DFT results

Within DFT (r2SCAN), wurtzite Al0.75Sc0.25N with Y on 16.7% of the cation sites ((0001) film at +2% biaxial strain, one quasi-random Al28Sc12Y8N48 cell) (remark: the same calculation in r2SCAN+rVV10 missed its lab check) is found to have an electromechanical coupling kt² of 27.1 %.
Within DFT-PBEsol, wurtzite Al0.67Sc0.33N with Ti on 8.33% of the cation sites and C on 8.33% of the anion sites (fully relaxed, single Al28Sc16Ti4C4N44 SQS) (remark: the same calculation in r2SCAN+rVV10 missed its lab check) is found to have an electromechanical coupling kt² of 29.7 %.
wurtzite AlN with Ga on 12.5% of the cation sites and Gd on 12.5% of the cation sites (stress-free, one quasi-random Al36Ga6Gd6N48 cell) was studied in hybrid DFT (HSE06) (remark: the same calculation in r2SCAN+rVV10 missed its lab check), where its electromechanical coupling kt² equals 7.3 %.
Within DFT (r2SCAN), La-doped wurtzite AlN with La on 33.3% of cation sites ((0001)-oriented film at +3% biaxial strain, single Al32La16N48 special quasirandom structure) (remark: the same calculation in r2SCAN+rVV10 missed its lab check) is found to have an electromechanical coupling kt² of 5.7 %.
Within hybrid DFT (HSE06), magnesium- and molybdenum-codoped wurtzite AlN, with 6.25% and 2.08% of cation sites occupied, respectively (fully relaxed, single Al44Mg3MoN48 SQS) (remark: the same calculation in r2SCAN+rVV10 missed its lab check) is found to have an electromechanical coupling kt² of 8.3 %.
Within DFT-PBEsol, In-doped wurtzite GaN with In on 25% of cation sites (fully relaxed, single Ga36In12N48 SQS) (remark: not checked against measurements) is found to have an electromechanical coupling kt² of 2.2 %.
wurtzite AlN with oxygen substituted on 6.25% of anion sites and a compensating cation-vacancy concentration of 2.08% of cation sites ((0001) film under -1% biaxial epitaxial strain, Al47N45O3 cell) was studied in r²SCAN+rVV10 (remark: this method missed its lab check), where its electromechanical coupling kt² equals 5.1 %.
Within hybrid DFT (HSE06), Y-doped wurtzite AlN with Y on 16.7% of cation sites (fully relaxed, single Al40Y8N48 SQS) (remark: the same calculation in r2SCAN+rVV10 missed its lab check) is found to have an electromechanical coupling kt² of 10.4 %.
wurtzite Al0.75Sc0.25N with Hf on 2.08% of the cation sites and C on 2.08% of the anion sites (fully relaxed, single Al35Sc12HfCN47 SQS) was studied in DFT (LDA) (remark: the same calculation in r2SCAN+rVV10 missed its lab check), where its electromechanical coupling kt² equals 22.1 %.
strontium- and silicon-codoped wurtzite AlN, with 4.17% and 4.17% of cation sites occupied, respectively (fully relaxed, single Al44Sr2Si2N48 SQS) was studied in hybrid DFT (HSE06) (remark: the same calculation in r2SCAN+rVV10 missed its lab check), where its electromechanical coupling kt² equals 6.6 %.
Gd-doped wurtzite GaN with Gd on 41.7% of cation sites (fully relaxed, single Ga28Gd20N48 SQS) was studied in DFT-PBEsol (remark: not checked against measurements), where its electromechanical coupling kt² equals 9.7 %.
Within hybrid DFT (HSE06), In-doped wurtzite AlN with In on 41.7% of cation sites (fully relaxed, single Al28In20N48 SQS) (remark: the same calculation in r2SCAN+rVV10 missed its lab check) is found to have an electromechanical coupling kt² of 5.0 %.
magnesium- and hafnium-codoped wurtzite AlN, with 16.7% and 16.7% of cation sites occupied, respectively ((0001)-oriented film at 0% biaxial strain, single Al32Mg8Hf8N48 special quasirandom structure) was studied in DFT-PBEsol (remark: the same calculation in r2SCAN+rVV10 missed its lab check), where its electromechanical coupling kt² equals 20.3 %.
Within DFT (LDA), wurtzite Al0.75Sc0.25N with Zn on 4.17% of the cation sites and O on 4.17% of the anion sites (fully relaxed, single Al34Sc12Zn2N46O2 SQS) (remark: the same calculation in r2SCAN+rVV10 missed its lab check) is found to have an electromechanical coupling kt² of 19.3 %.
Gd-doped wurtzite Al0.83Sc0.17N with Gd on 12.5% of cation sites (fully relaxed, single Al34Sc8Gd6N48 SQS) was studied in DFT (r2SCAN) (remark: the same calculation in r2SCAN+rVV10 missed its lab check), where its electromechanical coupling kt² equals 13.7 %.
wurtzite Zn0.67Mg0.33O with aluminum substituted on 8.33% of cation sites and a compensating cation-vacancy concentration of 4.17% of cation sites (fully relaxed, single Zn26Mg16Al4O48 SQS) was studied in r²SCAN+rVV10 (remark: not checked against measurements), where its electromechanical coupling kt² equals 21.2 %.
Within DFT (LDA), wurtzite Al0.67Sc0.33N with Zn on 8.33% of the cation sites and Ti on 8.33% of the cation sites (stress-free, one quasi-random Al24Sc16Ti4Zn4N48 cell) (remark: the same calculation in r2SCAN+rVV10 missed its lab check; functionals disagree widely) is found to have an electromechanical coupling kt² of 44.6 %.
Within r²SCAN+rVV10, Sc-doped wurtzite GaN with Sc on 25% of cation sites ((0001)-oriented film at +2% biaxial strain, single Ga36Sc12N48 special quasirandom structure) (remark: not checked against measurements) is found to have an electromechanical coupling kt² of 13.6 %.
Within DFT (LDA), wurtzite Al0.75Sc0.25N with oxygen substituted on 6.25% of anion sites and a compensating cation-vacancy concentration of 2.08% of cation sites ((0001)-oriented film at 0% biaxial strain, single Al35Sc12N45O3 special quasirandom structure) (remark: the same calculation in r2SCAN+rVV10 missed its lab check) is found to have an electromechanical coupling kt² of 16.9 %.
Within hybrid DFT (HSE06), Lu-doped wurtzite GaN with Lu on 16.7% of cation sites (fully relaxed, single Ga40Lu8N48 SQS) (remark: not checked against measurements) is found to have an electromechanical coupling kt² of 4.9 %.
Within DFT (LDA), wurtzite GaN with Sr on 12.5% of the cation sites and Hf on 12.5% of the cation sites (stress-free, one quasi-random Ga36Sr6Hf6N48 cell) (remark: not checked against measurements) is found to have an electromechanical coupling kt² of 3.2 %.
zinc- and tungsten-codoped wurtzite AlN, with 25% and 8.33% of cation sites occupied, respectively (fully relaxed, single Al32Zn12W4N48 SQS) was studied in r²SCAN+rVV10 (remark: this method missed its lab check; the gap is narrow, which makes responses unsure), where its electromechanical coupling kt² equals 5.2 %.
wurtzite ZnO with Be on 25% of the cation sites ((0001) film at -2% biaxial strain, one quasi-random Zn36Be12O48 cell) was studied in DFT (LDA) (remark: not checked against measurements; linear only in small strains), where its electromechanical coupling kt² equals 2.7 %.
wurtzite AlN with Gd on 33.3% of the cation sites ((0001) film at 0% biaxial strain, one quasi-random Al32Gd16N48 cell) was studied in DFT-PBEsol (remark: the same calculation in r2SCAN+rVV10 missed its lab check), where its electromechanical coupling kt² equals 11.7 %.
wurtzite GaN with Y on 8.33% of the cation sites ((0001) film at -3% biaxial strain, one quasi-random Ga44Y4N48 cell) was studied in DFT (LDA) (remark: not checked against measurements), where its electromechanical coupling kt² equals 1.0 %.
Within r²SCAN+rVV10, Gd-doped wurtzite AlN with Gd on 16.7% of cation sites ((0001)-oriented film at -1% biaxial strain, single Al40Gd8N48 special quasirandom structure) (remark: this method missed its lab check) is found to have an electromechanical coupling kt² of 5.7 %.
Within hybrid DFT (HSE06), wurtzite AlN with La on 25% of the cation sites, with the dopants confined to every second basal plane (stress-free, Al36La12N48 cell) (remark: the same calculation in r2SCAN+rVV10 missed its lab check) is found to have an electromechanical coupling kt² of 1.6 %.
La-doped wurtzite GaN with La on 33.3% of cation sites ((0001)-oriented film at -3% biaxial strain, single Ga32La16N48 special quasirandom structure) was studied in DFT (r2SCAN) (remark: not checked against measurements; functionals disagree widely), where its electromechanical coupling kt² equals 0.4 %.
calcium- and zirconium-codoped wurtzite AlN, with 16.7% and 16.7% of cation sites occupied, respectively (fully relaxed, single Al32Ca8Zr8N48 SQS) was studied in DFT (r2SCAN) (remark: the same calculation in r2SCAN+rVV10 missed its lab check), where its electromechanical coupling kt² equals 9.4 %.
Within DFT-PBEsol, Sc-doped wurtzite AlN with Sc on 16.7% of cation sites (fully relaxed, single Al40Sc8N48 SQS) (remark: the same calculation in r2SCAN+rVV10 missed its lab check) is found to have an electromechanical coupling kt² of 13.8 %.
Within DFT (LDA), wurtzite GaN with Zn on 8.33% of the cation sites and O on 8.33% of the anion sites (fully relaxed, single Ga44Zn4N44O4 SQS) (remark: not checked against measurements) is found to have an electromechanical coupling kt² of 1.8 %.
Within DFT (r2SCAN), Be-doped wurtzite AlN with 12.5% cation substitution and compensating N vacancies on 4.17% of N sites (fully relaxed, single Al42Be6N46 SQS) (remark: the same calculation in r2SCAN+rVV10 missed its lab check) is found to have an electromechanical coupling kt² of 6.4 %.